Computed values

At the r2SCAN-D4//ωB97X-D3(BJ) level, the gas-phase ligand exchange ScCp3 + AlH3 → ScHCp2 + AlH2Cp (remark: not checked against measurements) shows a reaction enthalpy at 298 K of 27.4 kJ/mol.
At the ωB97M-V//ωB97X-D3(BJ) level, the gas-phase ligand exchange Ru(CH3)Cp(CO)2 + AlH3 → RuHCp(CO)2 + AlH2(CH3) (remark: not checked against measurements) shows a reaction enthalpy at 298 K of -74.0 kJ/mol, a Gibbs energy of reaction at 100 °C and 1 bar of -85.1 kJ/mol, a Gibbs energy of reaction at 200 °C and 1 bar of -87.8 kJ/mol, a Gibbs energy of reaction at 300 °C and 1 bar of -90.5 kJ/mol and a Gibbs energy of reaction at 400 °C and 1 bar of -93.1 kJ/mol.
According to PBE0-D3(BJ), the gas-phase reaction Ru(C2H5)Cp(CO)2 → RuCp(CO)2 + C2H5 (remark: not checked against measurements) has a reaction enthalpy at 298 K of 210.7 kJ/mol and a reaction entropy at 298 K and 1 bar of 197 J/(mol K).
At the PBE0-D3(BJ) level, the gas-phase reaction Nb((CH3)3CN)(N(CH3)2)3 → Nb((CH3)3CN)(CH3NCH2)(N(CH3)2) + HN(CH3)2 (remark: not checked against measurements) shows a reaction enthalpy at 298 K of 227.1 kJ/mol and a reaction entropy at 298 K and 1 bar of 168 J/(mol K).
At the PBE0-D3(BJ)//ωB97X-D3(BJ) level, the gas-phase protolysis Ru(EtCp)2 + HI → Ru(EtCp)I + EtCpH (EtCpH: 1-ethylcyclopentadiene) (remark: the same calculation in ωB97M-V missed its lab check on transition metals' reaction enthalpies) shows a reaction enthalpy at 298 K of 165.3 kJ/mol.
According to ωB97M(2)//PBE0-D3(BJ), the gas-phase reaction Ru(acac)2(cod) + NH3 → Ru(NH2)(acac)(cod) + Hacac (acac: acetylacetonato, cod: 1,5-cyclooctadiene) (remark: not checked against measurements) has a reaction enthalpy at 298 K of 134.9 kJ/mol.
According to ωB97M(2)//PBE0-D3(BJ), the gas-phase reaction Mo(NMe2)4 + SiH4 → MoH(NMe2)3 + SiH3(NMe2) (remark: not checked against measurements; a ground state's spin is unsure) has a reaction enthalpy at 298 K of 61.6 kJ/mol.
At the PBE0-D3(BJ) level, the gas-phase reaction Ti(C5Me5)(OMe)3 + HF → TiF(OMe)3 + C5Me5H (remark: not checked against measurements) shows a reaction enthalpy at 298 K of -37.5 kJ/mol and a reaction entropy at 298 K and 1 bar of 58 J/(mol K).
At the r2SCAN-D4//PBE0-D3(BJ) level, the gas-phase reaction Nb(OiPr)5 → NbH(OiPr)4 + Me2CO (remark: not checked against measurements) shows a reaction enthalpy at 298 K of 174.5 kJ/mol.
According to PBE0-D3(BJ), the gas-phase reaction Ag(OEt) → Ag(OH) + C2H4 (remark: not checked against measurements) has a reaction enthalpy at 298 K of 70.9 kJ/mol and a reaction entropy at 298 K and 1 bar of 145 J/(mol K).
At the CCSD(T)//PBE0-D3(BJ) level, the gas-phase reaction SiMe3(NiPr2) → SiHMe3 + iPrN=CMe2 (remark: not checked against measurements) shows a reaction enthalpy at 298 K of 112.7 kJ/mol.
According to optB88-vdW//PBE0-D3(BJ), the gas-phase reaction NHCHCHNH → NHCHCN + H2 (remark: not checked against measurements) has a reaction enthalpy at 298 K of 63.5 kJ/mol.
According to optB88-vdW//PBE0-D3(BJ), the gas-phase reaction Al(dmap)I2 → Al(dmap)I + I (dmap: 1-dimethylamino-2-propoxide) (remark: not checked against measurements) has a reaction enthalpy at 298 K of 341.4 kJ/mol.
At the CCSD(T)//PBE0-D3(BJ) level, the gas-phase reaction Si(NiPr2)(OMe)3 → Si(NHiPr)(OMe)3 + propene (remark: not checked against measurements) shows a reaction enthalpy at 298 K of 60.8 kJ/mol.
At the r2SCAN-D4//PBE0-D3(BJ) level, the gas-phase reaction AlH2(NiPr2) → AlH2(NHiPr) + propene (remark: not checked against measurements) shows a reaction enthalpy at 298 K of 59.7 kJ/mol.
According to PW6B95-D3(BJ)//ωB97X-D3(BJ), the vapor-phase conversion of TiBr4 to Ti((CH3)3CNH)Br3 by protonolysis with (CH3)3CNH2 (byproduct HBr) (remark: the same calculation in ωB97M-V missed its lab check on transition metals' reaction enthalpies) has a reaction enthalpy at 298 K of 38.0 kJ/mol.